With r²SCAN, we obtain for hexagonal Y3CoAl3Ge2 (P-62m) a formation energy of -0.77 eV per atom.

Calculations on trigonal Mn3Co6Ge2Si (P-3m1) with r²SCAN yield a volume of 11.3 Å³ per atom.

With r²SCAN, we obtain for rhombohedral CsPF6 (R-3) a net magnetic moment of 0.00 μB per atom.

Calculations on monoclinic NaFeNbO4 (Cm) with r²SCAN+U yield a density of 4.05 g/cm³ and an energy above competing phases of 99 meV/atom.

Calculations on Mn5FeC3 (Pmn21) with r²SCAN yield a volume of 10.4 Å³ per atom.

With HSEsol, we obtain for monoclinic NaTm2AgTe4 (C2/m) (remark: 4f moments left out) a net magnetic moment of 0.00 μB per atom.

With r²SCAN, we obtain for hexagonal YbCuGe (P63/mmc) a formation energy of -0.61 eV per atom.

Calculations on cubic BaRhO3 (Pm-3m) (double counting: following, kelvin: 600) with PBEsol+DMFT at 600 K yield a magnetic ions' share of the states at the poorer edge of the gap by DMFT, taken as 0 if there is no gap or a wide band sets it of 0.0 %.

With r²SCAN+U, we obtain for Li3Ni4O8 (P-1) a formation energy of -1.36 eV per atom.

Calculations on monoclinic TiMnPt (P21/m) with r²SCAN yield a largest atomic moment of 3.96 μB, a magnetisation of 0.00 T, a size of the spin polarisation at Fermi level of 0.0 % and a lead of parallel spins over the best other order of -36 meV per magnetic atom.

Calculations on tetragonal SrRh2B2 (I4/mmm) with GGA-PBE yield a theoretical band gap of 0.00 eV.

With HSE, we obtain for hexagonal BaCeN2 (P63/mmc) a theoretical least direct gap of 1.71 eV.

Calculations on CsRbLu2O4 (P-6m2) with r²SCAN+rVV10 yield a formation energy of -2.98 eV per atom.

With HSE, we obtain for trigonal NaY2I6 (P312) a theoretical least direct gap of 0.72 eV.

With r²SCAN, we obtain for rhombohedral Mn6FeRu (R-3m) a largest atomic moment of 3.55 μB, a magnetisation of 1.00 T and a size of the spin polarisation at Fermi level of 4 %.

With r²SCAN, we obtain for orthorhombic CsOsWO6 (Imma) a volume of 15.0 Å³ per atom.

With r²SCAN, we obtain for cubic Li3Sr4H12 (Im-3m) a formation energy of -0.45 eV per atom.

With r²SCAN, we obtain for hexagonal BaP2N4 (P-62m) a bulk modulus of 121 GPa.

With DD-r²SCANH with spin-orbit coupling, we obtain for tetragonal RbNaCdO2 (I-4m2) a theoretical band gap of 3.42 eV.

Calculations on monoclinic MgFe3O2(PO4)2 (P21/m) with r²SCAN+U yield a formation energy of -2.28 eV per atom.

Calculations on tetragonal K2Cd(N3)4 (I-4) with r²SCAN yield an electronic permittivity by r2SCAN of 2.60.

With HSE, we obtain for Na2CaSbH (P4/mmm) a theoretical band gap of 1.07 eV.

With GGA-PBE, we obtain for rhombohedral KYO2 (R-3m) a density of 4.05 g/cm³, an energy above competing phases of -112 meV/atom and a cohesive energy of 5.58 eV/atom.

Calculations on monoclinic Cs2HfS3 (C2/m) with GGA-PBE yield a formation energy of -1.47 eV per atom.